Simulation summary

| Crystal | System | Functional | Residual S vacancy count |
|---|---|---|---|
| MoS2 | S knock-on, 2H phase, one run with a 8.29 eV PKA bonded to 3 Mo atoms, 150-atom cell at 0 K, r2SCAN+rVV10 lattice constants, PKA launched ~3° off [000-1] and 128° from the vector to a bonded neighbour, aimed 0.2 Å wide of the Mo atom 4.7 Å in front | r2SCAN molecular dynamics | 1 |